Computed values

| Compound | Space group | Case | Method | Remark | Result |
|---|---|---|---|---|---|
| In2Ga5AlN8 | P3m1 | - | revTPSS | doubtful: it includes the strain energy of another functional's geometry | ΔHf -0.4 eV atom⁻¹ |
| hexagonal AlNbZr | P6_3/mmc | - | SevenNet-l3i5 (machine-learned potential) | - | frequency of the lowest Γ-point optical mode (negative values denote imaginary frequencies) -39.76 cm-1 |
| hexagonal Ag2Pt3Sr | P6/mmm | - | r2SCAN meta-GGA | - | ΔHf -0.5 eV atom⁻¹ |
| monoclinic Si7C | Cm | - | r2SCAN meta-GGA | without LO-TO splitting | ω_max(Γ) 643 cm-1 |
| tetragonal AgCd2Y3 | P4/mmm | - | PET-MAD-S 1.6 (machine-learned potential) | - | ΔHf -0.4 eV atom⁻¹ |
| hexagonal Mo3WSe8 | P-6m2 | - | vdW-DF-cx | - | volume per atom 20 Å³ per atom |
| hexagonal Ba3B2Ti3O12 | P-62m | - | DFT-LDA | doubtful: it includes the strain energy of another functional's geometry | ΔHf -3.4 eV atom⁻¹ |
| cubic Cu4PdSb | F-43m | +3.38% shear deformation between [001] and [110] | DFT (PBEsol) | without LO-TO splitting | ω_max(Γ) 338 cm-1 |